Calculated properties

crystal & case & functional & remark & result \\
\hline
amorphous Ga-Zn mixed oxide with a molar Ga-to-Zn ratio of 1:1 & O atom (bonded to 4 Zn; 3.75 Å from the defect) at an O vacancy (charge +2; the missing O was bonded to 1 Ga and 3 Zn; nearest metals Ga at 2.1 Å, Zn at 2.2 Å, Zn at 2.3 Å, Zn at 2.4 Å and Zn at 3.7 Å) & LAK on r2SCAN geometries & such values missed their lab check; a learned potential made the glass; the sign means little, as η is near 1 & ¹⁷O QCC (C_Q) 2.35 MHz \\
non-crystalline In–Ga–Zn oxide with [In]:[Ga]:[Zn] = 2:1:3 & O atom (bonded to 4 Zn; 3.73 Å from the defect) at an O vacancy holding two H (charge +2; as one H on metal and a hydroxyl; the missing O was bonded to 1 Ga and 3 Zn; nearest metals Zn at 1.9 Å, Zn at 2.0 Å, Zn at 2.3 Å, Ga at 3.1 Å and Zn at 3.4 Å) & LAK on r2SCAN geometries & such values missed their lab check; a learned potential made the glass & ¹⁷O QCC (C_Q) -1.31 MHz \\
amorphous In-Ga mixed oxide with a molar In-to-Ga ratio of 1:5 & O atom (bonded to 1 In and 2 Ga; 2.71 Å from the defect) at interstitial H (charge -1; as a hydroxyl; nearest metals Ga at 2.6 Å, Ga at 2.6 Å, Ga at 2.8 Å, Ga at 2.8 Å and In at 3.0 Å) & LAK on r2SCAN geometries & such values missed their lab check; a learned potential made the glass; the structure isn't a minimum in HSE06; metals trap two of the electrons, and in HSE06 such forms are almost never as stable as charge +1; includes a lasting rearrangement of the glass & ¹⁷O QCC (C_Q) -4.29 MHz \\
amorphous In-Ga mixed oxide with a molar In-to-Ga ratio of 1:2 & O atom (bonded to 2 In and 1 Ga; 3.34 Å from the defect) at interstitial H (charge -1; as H on metal; nearest metals Ga at 1.7 Å, In at 1.9 Å, Ga at 3.0 Å, Ga at 3.3 Å and In at 3.3 Å) & HSE06 on r2SCAN geometries & such values missed their lab check; a learned potential made the glass; usually not the lowest form at this charge & ¹⁷O QCC (C_Q) 5.77 MHz \\
amorphous In-Zn mixed oxide with a molar In-to-Zn ratio of 2:1 & O atom (bonded to 4 In and 1 Zn at 2.08 to 2.43 Å), defect-free, melt-quenched sample 4 & r2SCAN with semicore states & such values missed their lab check; a learned potential made the glass; the sign means little, as η is near 1 & ¹⁷O QCC (C_Q) 1.84 MHz \\
a-InGaZnO$_4$ model prepared by cooling at 3 K/ps & O atom (bonded to 2 Ga and 2 Zn at 1.88 to 2.09 Å), defect-free, melt-quenched sample 6 & r2SCAN with semicore states & such values missed their lab check; a learned potential made the glass & ¹⁷O QCC (C_Q) 1.78 MHz \\
amorphous In-Zn mixed oxide with a molar In-to-Zn ratio of 1:2 & O atom (bonded to 1 In and 3 Zn at 1.91 to 2.22 Å), defect-free, melt-quenched sample 5 & r2SCAN with semicore states & such values missed their lab check; a learned potential made the glass & ¹⁷O QCC (C_Q) 2.09 MHz \\
non-crystalline In–Ga–Zn oxide with [In]:[Ga]:[Zn] = 10:1:1 & O atom (bonded to 2 In and 1 Ga; 3.32 Å from the defect) at an O vacancy (charge +2; the missing O was bonded to 2 In and 1 Zn; nearest metals Zn at 1.9 Å, In at 2.2 Å, In at 2.3 Å, In at 3.2 Å and In at 3.5 Å) & LAK on r2SCAN geometries & such values missed their lab check; a learned potential made the glass & ¹⁷O QCC (C_Q) 3.85 MHz \\
amorphous Ga-Zn mixed oxide with a molar Ga-to-Zn ratio of 5:1 & O atom (bonded to 3 Ga; 3.33 Å from the defect) at interstitial H (charge -1; as a hydroxyl; nearest metals Ga at 2.5 Å, Zn at 2.6 Å, Ga at 2.7 Å, Zn at 2.8 Å and Ga at 3.0 Å) & r2SCAN meta-GGA & such values missed their lab check; a learned potential made the glass; metals trap two of the electrons & ¹⁷O QCC (C_Q) 4.57 MHz; η$_Q$ 0.56 \\
amorphous In-Zn mixed oxide with a molar In-to-Zn ratio of 5:1 & O atom (bonded to 3 In and 1 Zn; 3.01 Å from the defect) at an O vacancy (charge +2; the missing O was bonded to 2 In and 1 Zn; nearest metals Zn at 2.1 Å, In at 2.5 Å, In at 2.5 Å, Zn at 2.6 Å and In at 3.4 Å) & HSE06 on r2SCAN geometries & such values missed their lab check; a learned potential made the glass & ¹⁷O QCC (C_Q) 3.16 MHz \\
amorphous In-Ga-Zn oxide (In:Ga:Zn = 2:3:1) & O atom (neighbours Ga at 1.92 Å (which has 3 O), Zn at 1.93 Å (4 O), In at 2.17 Å (6 O), In at 2.50 Å (4 O); 2.44 Å from the defect) at an O vacancy holding one H (charge -1; as H on metal; the missing O was bonded to 2 In and 2 Ga; nearest metals In at 1.6 Å, In at 2.1 Å, Ga at 2.2 Å, Ga at 2.3 Å and Zn at 3.4 Å) & LAK on r2SCAN geometries & such values missed their lab check; a learned potential made the glass; metals trap two of the electrons, and in HSE06 such forms are almost never as stable as charge +1 & ¹⁷O QCC (C_Q) -2.62 MHz; η$_Q$ 0.72 \\
amorphous Ga-Zn oxide (Ga:Zn = 1:5) & O atom (bonded to 4 Zn; 3.26 Å from the defect) at an O vacancy holding one H (charge +1; as H on metal; the missing O was bonded to 5 Zn; nearest metals Zn at 1.9 Å, Zn at 2.3 Å, Zn at 2.3 Å, Zn at 2.4 Å and Zn at 2.7 Å) & r2SCAN meta-GGA & such values missed their lab check; a learned potential made the glass & ¹⁷O QCC (C_Q) 3.53 MHz; η$_Q$ 0.13 \\